DFT results

MACE-MPA-0 (machine-learned potential) predicts that cubic Ba2PSbTe6 (Fm-3m) has an energy of formation of -0.52 eV per atom. PBEsol predicts that tetragonal As2In6P3Sb (P-4m2) has an energy of formation of -0.17 eV per atom. MACE-MPA-0 (machine-learned potential) gives tetragonal lanthanum cobalt niobium sulfide (La2CoNbS6) (P4/mmm) an energy of formation of -1.16 eV per atom. PBE predicts that cubic tantalum nickel silicide (TaNiSi) (F-43m) has an energy of formation of -0.33 eV per atom.